At the HSE06 level, cubic O5Ra3Si (space group P-43m, No. 215) shows a calculated lowest direct bandgap of 3.66 eV.
At the HSE06 level, tetragonal BeO7S2 (space group P-42_1m, No. 113) shows a calculated lowest direct bandgap of 8.14 eV.
According to r²SCAN+rVV10, spinel Lu2MgSe4 has a calculated lowest direct bandgap of 1.84 eV.
At the HSE06 level, trigonal copper indium phosphorus selenide (space group P31c, No. 159) shows a calculated lowest direct bandgap of 1.65 eV.
According to r²SCAN+U+rVV10, Mn2F5 (space group P21) has a calculated lowest direct bandgap of 1.22 eV.
According to PBE0, hexagonal BLu3O6 (space group P-62m, No. 189) has a calculated lowest direct bandgap of 5.76 eV, a mass density of 8.47 g/cm^3 and a formation energy ΔEcp relative to the most competing phases of 60 meV per atom.
According to r²SCAN+U, tetragonal Cs2F5Mn (space group P4/mmm, No. 123) has a calculated lowest direct bandgap of 2.40 eV.
At the HSE06 level, cubic Cs2MgSi4 (space group F-43m, No. 216) shows a calculated lowest direct bandgap of 2.29 eV.
According to HSE06, AgHg4O4F (space group P-1) has a calculated lowest direct bandgap of 2.15 eV.
At the r²SCAN+U level, monoclinic BaF5Mo (space group C2/c, No. 15) shows a calculated lowest direct bandgap of 3.94 eV.
At the HSEsol level, monoclinic Cl8Hg2PdRb2 (space group C2/m, No. 12) shows a calculated lowest direct bandgap of 3.45 eV, a calculated band gap including spin-orbit coupling of 3.38 eV, a mass density of 4.42 g/cm^3 and a formation energy ΔEcp relative to the most competing phases of -10 meV per atom.
At the PBE level, monoclinic bismuth orthovanadate (space group Cc, No. 9) shows a calculated lowest direct bandgap of 2.50 eV.
At the HSE06 level, trigonal Lu4O4SeTe (space group P-3m1, No. 164) shows a calculated lowest direct bandgap of 1.14 eV.
At the HSE06 level, FrCs3Cl4 (space group Pm-3m) shows a calculated lowest direct bandgap of 5.94 eV.
According to r²SCAN+U, CsCoPdF5 (space group Imma) has a calculated lowest direct bandgap of 1.15 eV.
At the r2SCAN level, tetragonal Fe5LiS8 (space group P-42m, No. 111) shows a calculated lowest direct bandgap of 1.01 eV.
According to HSEsol, orthorhombic Cs2CuSb (space group Cmcm, No. 63) has a calculated lowest direct bandgap of 1.91 eV, a mass density of 4.81 g/cm^3 and a formation energy ΔEcp relative to the most competing phases of -14 meV per atom.
According to r²SCAN+rVV10, CrMoO3 (space group R-3) has a calculated lowest direct bandgap of 1.09 eV.
According to HSE06, cubic cesium hexachloropalladate (space group Fm-3m, No. 225) has a calculated lowest direct bandgap of 2.60 eV.
At the r2SCAN level, monoclinic AgIMnTe (space group Cc, No. 9) shows a calculated lowest direct bandgap of 2.23 eV.
According to r²SCAN0, RbPF6 (space group R-3) has a calculated lowest direct bandgap of 11.55 eV, a mass density of 3.41 g/cm^3 and a formation energy ΔEcp relative to the most competing phases of -230 meV per atom.
At the HSE06 level, monoclinic ClCuTe2 (space group P2_1/c, No. 14) shows a calculated lowest direct bandgap of 1.61 eV.
At the HSE06 level, tetragonal Br4I2PtRb2 (space group I4/mmm, No. 139) shows a calculated lowest direct bandgap of 1.53 eV.
At the PBE level, NbO(PO4) (space group P4/nmm) shows a calculated lowest direct bandgap of 3.52 eV.